When Mn on Mg's site in MgO (Fm-3m) (charge +2, 3 unpaired electrons) is calculated with r²SCAN, the Mn–O interatomic distance (6 closest O neighbours) is 1.94 Å and the Mn–O stretching force constant for the 6 nearest O neighbors is 5.6 eV/Å².